Computed values

Q: What does r²SCAN give for a free-standing 0.68 nm thick (11-20) film of Ru [P63/mmc] (5 atomic layers, with 5 Cl atoms/nm² adsorbed in an ordered layer on the top face, 300 K, current along [0001]) (remark: not checked against measurements; magnetic here, unlike the bulk, perhaps spuriously; functionals differ widely on its moments)?
A: The ballistic conductance per width (Fermi level shifted by -0.2 eV) is 8.19 G₀/nm, the ballistic conductance per width (Fermi level shifted by -0.1 eV) is 7.87 G₀/nm, the ballistic conductance per width (Fermi level shifted by +0.1 eV) is 7.08 G₀/nm and the ballistic conductance per width (Fermi level shifted by +0.2 eV) is 7.11 G₀/nm.

Task: estimate the r2SCAN ΔSCF on r2SCAN+rVV10 geometries result for a surface O atom (bonded to 2 In, and to Si of the adsorbate; 0.2 Å above the adsorbate-free surface's top heavy atom) beside reacted SiCl4 (split into Cl3Si (on O) and Cl (on In)) on clean bixbyite In₂O₃(111) surface (surface coverage 0.56 nm⁻²) (remark: its lab check passed, but had no case like this; other products may be lower).
Answer: core-level O 1s binding energy (from the vacuum level of the adsorbate-free surface, calibrated to one measured line) 536.82 eV, core-level O 1s binding-energy shift (relative to the substrate's own line) 1.88 eV, initial-state part of the O 1s shift (relative to the substrate's own line) 1.07 eV and final-state (screening) part of the O 1s shift (relative to the substrate's own line) 0.81 eV

Q: What does ωB97X-D3(BJ) give for the transition state of the gas-phase ligand exchange Ni(acac)2 + AlH(CH3)2 → NiH(acac) + Al(acac)(CH3)2 (triplet path, step 2 of 2; acac: acetylacetonate)?
A: The net spin population on the first reactant's atoms is 1.82.

Q: What does r2SCAN ΔSCF on r2SCAN+rVV10 geometries give for a surface Zn atom (bonded to 3 O, and to O of the adsorbate; 1.3 Å below the adsorbate-free surface's top heavy atom; one of 2 alike) beside the adsorbed product of the step OH* + H2O2 → OOH* + H2O on hydroxylated (0001) slab of wurtzite ZnO (bridging OH: 5.6 nm⁻²) (surface coverage 0.92 nm⁻²) (remark: the slab has an unscreened polarization field; the slab's own field lowers the top's lines by roughly 0.2 eV against the substrate's; its calibration, in a metal, may not carry over; the product may have lower forms)?
A: The core-level Zn 2p3/2 binding energy (from the vacuum level of the adsorbate-free surface, calibrated to one measured line) is 1024.16 eV.

Q: What does PBEsol (partly with r2SCAN force constants) + T-matrix give for F_O in alpha-Ga₂O₃ [No. 167] (defect charge of +1) (remark: not checked against measurements; the defect's scattering is probably a little low; a charged defect's resonance can depend on the cell's size)?
A: The lowest resonant phonon-scattering frequency (sharp or broad, from the scattering phase shifts) is 6.4 THz.

Task: estimate the r2SCAN+rVV10 result for an O atom (bonded to S, and to Hf of the surface; one of 2 alike) of intact adsorbed SO2 on hydroxylated monoclinic HfO2(-111), with 2.3 terminal OH and 2.3 bridging OH per nm² (coverage 0.76 per nm²).
Answer: bond length O-S 1.51 Å, bond length O-Hf (to the surface) 2.25 Å and height above the adsorbate-free surface's top heavy atom 0.4 Å

Task: estimate the PBEsol on r2SCAN geometries result for vacancy-mediated migration of In in TaSi₂ [No. 180] (substitutional on the Si site, paired with a Si vacancy, chemical potentials limited by the elemental phases or spontaneous vacancy formation, competing compounds neglected) (remark: the same calculation in r2SCAN missed its lab check; diffusion in real samples may be far faster).
Answer: activation energy of diffusion with equilibrium vacancies (Ta-rich) 2.18 eV and activation energy of diffusion with equilibrium vacancies (Si-rich) 3.05 eV

Q: What does HSE give for Moᵢ in C-type Sc₂O₃ (remark: a lower state may be missing; less sure for a partly filled d or f shell; a charge may not be stable; the host's gap may be too narrow; this method missed its lab check)?
A: The transition level above valence band (+3/+2) is 2.91 eV, the transition level below conduction band (+3/+2) is 2.80 eV, the transition level above valence band (+2/+1) is 3.06 eV and the transition level below conduction band (+2/+1) is 2.65 eV.

Q: What does rev-vdW-DF2 give for Ir(CH₂CHCH₂)(CO)/Ir(100) (remark: this method missed its lab check)?
A: The formation energy (against Ir(s), CH4(g), H2O(g) and H2(g)) is 2.67 eV.

Q: What does rev-vdW-DF2//r2SCAN+rVV10 give for the ligand transfer F* + CF3COOH → CF3COO* + HF, which hands CF3COO to a top Li atom (originally bonded to 5 F) on (100) LiF (cell area 1.18 nm²) (remark: not checked against measurements)?
A: The adsorption energy before reaction (negative if bound) is -0.61 eV.

Task: estimate the r²SCAN result for Zr_Zn in inverse spinel SnZn₂O₄ [No. 91] (Wyckoff 4a site, 6-fold coordinated by O, mean neighbour distance 2.13 Å).
Answer: Bader charge of the Zr atom (defect charge +2) 2.65 e

Q: What does r2SCAN + T-matrix and Boltzmann transport give for Fᵢ in zincblende GaAs (N_defect = 1e20 cm^-3, charge state +1, free-carrier scattering omitted) (remark: this method missed its lab check on dopants that give free carriers; the defect's scattering is probably a little low; rough, as an atom is too loosely held to be harmonic; its structure depends on the supercell's size)?
A: The mean phonon-defect scattering rate (0.5 THz) is 0.15 ns⁻¹, the mean phonon-defect scattering rate (1 THz) is 1.4 ns⁻¹, the mean phonon-defect scattering rate (1.5 THz) is 43 ns⁻¹, the mean phonon-defect scattering rate (2 THz) is 43 ns⁻¹, the mean phonon-defect scattering rate (3 THz) is 50 ns⁻¹ and the mean phonon-defect scattering rate (4 THz) is 46 ns⁻¹.

Q: What does binary-encounter-Bethe (BEB) theory on G0W0 levels//ωB97X-D3(BJ) give for gaseous Ru(CO)3(PF3) (name: tricarbonyl(trifluorophosphine)ruthenium) (remark: not checked against measurements)?
A: The total electron-impact ionization cross section at 10 eV is 0.466 Å², the total electron-impact ionization cross section at 12 eV is 1.34 Å², the total electron-impact ionization cross section at 15 eV is 2.63 Å², the total electron-impact ionization cross section at 20 eV is 5.91 Å², the total electron-impact ionization cross section at 30 eV is 12.2 Å² and the total electron-impact ionization cross section at 50 eV is 18.2 Å².

Q: What does HSE06 on r2SCAN geometries give for an O atom (bonded to 2 In and 2 Zn; 2.84 Å from the defect) at interstitial H (charge -1; as a hydroxyl; nearest metals Zn at 2.5 Å, Zn at 2.5 Å, Zn at 2.7 Å, Ga at 2.8 Å and In at 3.1 Å) in amorphous In-Ga-Zn oxide (In:Ga:Zn = 1:1:2) (remark: such values missed their lab check; a learned potential made the glass; it may ionize in a larger cell; metals trap two of the electrons, and in HSE06 such forms are almost never as stable as charge +1; includes a lasting rearrangement of the glass; the sign means little, as η is near 1)?
A: The quadrupole coupling C_Q of ¹⁷O is -1.82 MHz.

Task: estimate the r2SCAN+rVV10 with HSE06 band edges result for Ptᵢ in stibnite (Sb₂S₃) (dopant-favourable growth limit, μ_Pt − μ_Pt(elemental) = -0.8 eV) (remark: a lower state may be missing; not checked against measurements).
Answer: formation energy with Fermi level at valence band top (charge +4) -1.31 eV, formation energy with Fermi level at valence band top (charge +3) -0.51 eV, formation energy with Fermi level at valence band top (charge +2) 0.03 eV, formation energy with Fermi level at valence band top (charge +1) 0.81 eV, formation energy with Fermi level at valence band top (charge 0) 1.34 eV and formation energy with Fermi level at valence band top (charge -1) 2.92 eV

Task: estimate the ωB97M-V/SMD//B3LYP-D4 with no outer waters result for the aqueous conversion of [Hf(C2O4)2(OH)(H2O)2]⁻ (pentagonal bipyramidal, singlet, ligand bound by 4 carboxyl O) to [Hf(C2O4)2(OH)(H2O)]⁻ (octahedral, singlet, ligand bound by 4 carboxyl O) (balanced by liquid water; ligand, in any protonation state: oxalate) (remark: not checked against measurements).
Answer: standard Gibbs energy change at 25 °C 21.9 kJ/mol

Task: estimate the RPBE on r2SCAN geometries result for vacancy-mediated migration of Zn in V₂N [No. 162] (V-site substitutional–vacancy pair, vacancy also on the V site) (remark: the same calculation in r2SCAN missed its lab check; a structure wasn't relaxed in its final electronic state).
Answer: activation energy of diffusion at a fixed vacancy concentration 2.36 eV

Q: What does vdW-DF2 give for Ru(EtCp)2 adsorbed on bare cubic TaN(100), distorted (coverage 0.65 per nm², intact) (remark: the same calculation in r2SCAN+rVV10 missed its lab check; partly dissociated, with a bond stretched by over 18%; the thin slab distorts; the surface is metastable, as it has a lower form; a bond of the surface opens)?
A: The adsorption energy (negative if bound) is -1.09 eV.

Task: estimate the ωB97X-D3(BJ) result for gaseous PCl2(hmds) (name: (bis(trimethylsilyl)amino)dichlorophosphine).
Answer: zero-point energy 6.432 eV

Q: What does RPBE ΔSCF on r2SCAN+rVV10 geometries give for an O atom (in C6H5CoO; bonded to C) of the adsorbed product of the step CoCp(CO)2 → Co(C5H5)(CO)* + CO* on bare Al(111) (coverage 0.91 per nm²) (remark: its lab check passed, but had no case like this; the product may have lower forms)?
A: The core-level O 1s binding energy (from the Fermi level, calibrated to one measured line) is 532.35 eV.

Q: What does HSE give for Ga on Al's site next to N on O's site in alpha-Al2O3 [R-3c] (charge 0, spin 1/2, about C1 symmetry, nucleus: Al with 5 O at 1.84 to 2.02 Å and 1 N at 2.01 Å, 2.01 Å from the atom with the most spin) (remark: the isotropic part lacks core polarization)?
A: The isotropic ²⁷Al hyperfine coupling a is 5.16 MHz and the axial ²⁷Al hyperfine coupling b (A∥ = a + 2b) is 3.98 MHz.

Q: What does DD-RSH-CAM give for a vanadium-for-Cd substitution in wurtzite CdSe (remark: this method missed its lab check on levels)?
A: The zero phonon line (hole capture at charge 0) is 1.26 eV, the relaxation energy (hole capture at charge 0) is 0.52 eV, the mean phonon energy (hole capture at charge 0) is 22 meV, the lower bound on the Huang Rhys factor (hole capture at charge 0) is 23.7, the classical barrier to nonradiative capture (hole capture at charge 0) is 0.27 eV and the emission peak if radiative (hole capture at charge 0) is 0.74 eV.

Task: estimate the HSE result for Sb on Si's site next to Se on Si's site in diamond cubic Si [Fd-3m] (in its lowest form at each charge) (remark: the pair may not be bound; a charge isn't stable at this strain).
Answer: transition level above the valence band top at a hydrostatic volume change of -1.5% (+2/+1) -0.016 eV, transition level above the valence band top at -2% biaxial strain in the (001) plane in the most favourable orientation (+2/+1) -0.130 eV, transition level above the valence band top at +2% biaxial strain in the (001) plane in the most favourable orientation (+2/+1) -0.122 eV, transition level above the valence band top at -1% strain under uniaxial stress along [110] in the most favourable orientation (+2/+1) -0.087 eV and transition level above the valence band top at +1% strain under uniaxial stress along [110] in the most favourable orientation (+2/+1) -0.032 eV

Task: estimate the RPBE//r2SCAN+rVV10 result for the etch step (*O)3SiF + SF4(g) → (*O)2SiF2 + *OSF3 (SF4 breaking the Si-O back bond) on amorphous SiO₂ with a surface OH concentration of 4.1 × 10¹⁴ cm⁻² (Si site, starting coordination 1 F (1.58 Å) + 3 O (1.60, 1.61, 1.63 Å), rupture of the 1.60 Å bond, lateral cell area 1.45 nm²) (remark: r2SCAN+rVV10 missed its lab check on barriers; one patch of a glass that a learned potential made; one site of one small amorphous model; the reference surface relaxed to a lower form; the surface is metastable, as it has a lower form).
Answer: activation barrier (from the adsorbed state) 1.38 eV, transition-state energy (relative to the separated reactants) 1.45 eV and reverse barrier 0.26 eV